According to r2SCAN, NaSCN [Pnma] has a net magnetic moment μ of 0.0 Bohr magnetons per atom.